{"compound": "gas-phase oxidative addition Rh(EtCp)(CO) + HCl → RhH(EtCp)Cl(CO)", "method": "ωB97X-D3(BJ)", "Cl-H distance (broken bond, in the product) [Å]": 2.67, "Cl-H Mayer bond order (broken bond, in the product)": 0.00, "Rh-Cl distance (new bond in the product) [Å]": 2.33, "Rh-Cl Mayer bond order (new bond in the product)": 0.83, "Rh-H distance (new bond in the product) [Å]": 1.54, "Rh-H Mayer bond order (new bond in the product)": 0.85}
{"compound": "RhCl3···HCl precursor complex on the gas-phase oxidative-addition pathway to RhHCl4", "system": "singlet state", "method": "ωB97X-D3(BJ)", "Cl-H distance (bond that the reaction breaks) [Å]": 1.29, "Cl-H Mayer bond order (bond that the reaction breaks)": 0.92, "Rh-Cl distance (bond that the reaction forms) [Å]": 2.49, "Rh-Cl Mayer bond order (bond that the reaction forms)": 0.42, "Rh-H distance (bond that the reaction forms) [Å]": 2.80, "Rh-H Mayer bond order (bond that the reaction forms)": 0.00}
{"compound": "the gas-phase oxidative addition Mo(CO)5 + HCl → MoHCl(CO)5", "method": "ωB97X-D3(BJ)", "Cl-H distance (broken bond, in the product) [Å]": 3.99, "Cl-H Mayer bond order (broken bond, in the product)": 0.00, "Mo-Cl distance (new bond in the product) [Å]": 2.46, "Mo-Cl Mayer bond order (new bond in the product)": 0.96, "Mo-H distance (new bond in the product) [Å]": 1.70, "Mo-H Mayer bond order (new bond in the product)": 0.70}
{"compound": "the transition state of the gas-phase oxidative addition RuCl2(CO)2 + HCl → RuHCl3(CO)2", "system": "singlet path", "method": "ωB97X-D3(BJ)", "Cl-H distance (breaking bond) [Å]": 1.90, "Cl-H Mayer bond order (breaking bond)": 0.20, "Ru-Cl distance (forming bond) [Å]": 2.32, "Ru-Cl Mayer bond order (forming bond)": 0.83, "Ru-H distance (forming bond) [Å]": 1.57, "Ru-H Mayer bond order (forming bond)": 0.69}
{"compound": "the reactant complex of the gas-phase oxidative addition Pt(CH3)2(cod) + HCl → PtH(CH3)2(cod)Cl", "system": "singlet; cod: 1,5-cyclooctadiene", "method": "ωB97X-D3(BJ)", "Cl-H distance (bond that the reaction breaks) [Å]": 1.31, "Cl-H Mayer bond order (bond that the reaction breaks)": 0.82, "Pt-Cl distance (bond that the reaction forms) [Å]": 3.55, "Pt-Cl Mayer bond order (bond that the reaction forms)": 0.11, "Pt-H distance (bond that the reaction forms) [Å]": 2.26, "Pt-H Mayer bond order (bond that the reaction forms)": 0.09}
{"compound": "Rh(CH2CHCH2)(CO)···HCl precursor complex on the gas-phase oxidative-addition pathway to RhH(CH2CHCH2)Cl(CO)", "system": "singlet state", "method": "ωB97X-D3(BJ)", "Cl-H distance (bond that the reaction breaks) [Å]": 1.28, "Cl-H Mayer bond order (bond that the reaction breaks)": 0.95, "Rh-Cl distance (bond that the reaction forms) [Å]": 2.44, "Rh-Cl Mayer bond order (bond that the reaction forms)": 0.33, "Rh-H distance (bond that the reaction forms) [Å]": 3.05, "Rh-H Mayer bond order (bond that the reaction forms)": 0.00}
{"compound": "reactant complex of the gas-phase oxidative addition Ir(MeCp) + HCl → IrH(MeCp)Cl", "system": "2S+1 = 3", "method": "ωB97X-D3(BJ)", "Cl-H distance (bond that the reaction breaks) [Å]": 1.29, "Cl-H Mayer bond order (bond that the reaction breaks)": 0.94, "Ir-Cl distance (bond that the reaction forms) [Å]": 2.36, "Ir-Cl Mayer bond order (bond that the reaction forms)": 0.50, "Ir-H distance (bond that the reaction forms) [Å]": 3.00, "Ir-H Mayer bond order (bond that the reaction forms)": 0.00}